Calculated properties

Q: What does DFT-PBE give for a (11-20) slab of Hg1 Sb1 Te2 (space group P-6m2) (7.7-Å-thick slab)?
A: The average nearest-neighbor distance is 2.894 Å, the separation of the film's two opposite outermost atomic planes is 5.706 Å and the closest atom–atom distance is 2.848 Å.

Q: What does DFT-PBE give for a (110) film of InP (about 8 Å thick, with As for the outermost P)?
A: The average nearest-neighbor distance is 2.575 Å, the thickness between the outermost atoms is 7.109 Å and the first-neighbor distance from a substitutional site to the film's host atoms is 2.624 Å.

Task: estimate the DFT-PBEsol result for a (100) slab of tetragonal SrTiO3 (space group I4/mcm) (8.2-Å-thick slab).
Answer: average nearest-neighbor distance 1.997 Å, separation of the film's two opposite outermost atomic planes 7.526 Å and closest atom–atom distance 1.760 Å

Q: What does DFT-PBE give for the (001) surface of Pt (space group Fm-3m) (9.9 Å film)?
A: The average nearest-neighbor distance is 2.776 Å, the separation of the film's two opposite outermost atomic planes is 7.810 Å and the closest atom–atom distance is 2.772 Å.

Q: What does DFT-PBE give for a (100) slab of ordered Hf0.25Zr0.25Ti0.5O2 (space group I-4m2) (3.4-Å-thick slab)?
A: The average nearest-neighbor distance is 1.870 Å, the separation of the film's two opposite outermost atomic planes is 2.510 Å and the closest atom–atom distance is 1.838 Å.

Q: What does DFT-PBEsol give for a (11-20) slab of ordered In0.8Al0.2P0.6Sb0.4 (space group R3m) (8.6-Å-thick slab)?
A: The average nearest-neighbor distance is 2.533 Å, the separation of the film's two opposite outermost atomic planes is 7.760 Å and the closest atom–atom distance is 2.322 Å.

Q: What does DFT-PBE give for a (100) slab of Ge1 O4 Ti1 (space group Cmmm) (6.5-Å-thick slab)?
A: The average nearest-neighbor distance is 1.844 Å, the separation of the film's two opposite outermost atomic planes is 5.954 Å and the closest atom–atom distance is 1.785 Å.

Task: estimate the DFT-PBEsol result for a (110) slab of ordered Ta0.25Nb0.75 (space group Fm-3m) (6.9-Å-thick slab).
Answer: average nearest-neighbor distance 2.780 Å, separation of the film's two opposite outermost atomic planes 4.539 Å and closest atom–atom distance 2.759 Å

Task: estimate the DFT-PBE result for a (001) slab of B12 Y1 (space group Fm-3m) (7.5-Å-thick slab).
Answer: average nearest-neighbor distance 1.754 Å, separation of the film's two opposite outermost atomic planes 6.014 Å and closest atom–atom distance 1.654 Å

Q: What does DFT-PBE give for a (111) slab of beta-PbF2 (3.5-Å-thick slab)?
A: The average nearest-neighbor distance is 2.580 Å, the separation of the film's two opposite outermost atomic planes is 1.638 Å and the closest atom–atom distance is 2.580 Å.

Task: estimate the DFT-PBE result for a (010) slab of Ni1 Pd1 Si2 (space group Pmc2_1) (5.9-Å-thick slab).
Answer: average nearest-neighbor distance 2.354 Å, separation of the film's two opposite outermost atomic planes 4.806 Å and closest atom–atom distance 2.320 Å

Task: estimate the DFT-PBEsol result for a (0001) film of Mo3Sn (about 9 Å thick, with Ga for the outermost Sn).
Answer: average nearest-neighbor distance 2.646 Å, thickness between the outermost atoms 7.115 Å and first-neighbor distance from a substitutional site to the film's host atoms 2.863 Å

Task: estimate the DFT-PBE result for the (010) surface of Cd3SSeTe (space group Cm) (6.6 Å film).
Answer: average nearest-neighbor distance 2.597 Å, separation of the film's two opposite outermost atomic planes 5.036 Å and closest atom–atom distance 2.495 Å

Q: What does DFT-PBE give for a (11-20) slab of ordered In0.5Al0.5As0.5Sb0.5 (space group R3m) (8.7-Å-thick slab)?
A: The average nearest-neighbor distance is 2.599 Å, the separation of the film's two opposite outermost atomic planes is 7.770 Å and the closest atom–atom distance is 2.487 Å.

Q: What does DFT-PBEsol give for a (010) slab of ordered GeS0.5Te0.5 (space group Cm) (10.0-Å-thick slab)?
A: The average nearest-neighbor distance is 2.509 Å, the separation of the film's two opposite outermost atomic planes is 8.136 Å and the closest atom–atom distance is 2.285 Å.

Q: What does DFT-PBE give for the (100) surface of TiPtSi2 (space group Pmn21) (5.3 Å film)?
A: The average nearest-neighbor distance is 2.477 Å, the separation of the film's two opposite outermost atomic planes is 3.819 Å and the closest atom–atom distance is 2.394 Å.